When Sc2Co2Si2C (space group C2/m) is calculated with r2SCAN, the single-crystal elastic constant C11 is 287 GPa, the single-crystal elastic constant C12 is 94.1 GPa, the single-crystal elastic constant C13 is 77.7 GPa, the single-crystal elastic constant C22 is 266 GPa, the single-crystal elastic constant C23 is 126 GPa and the single-crystal elastic constant C33 is 263 GPa.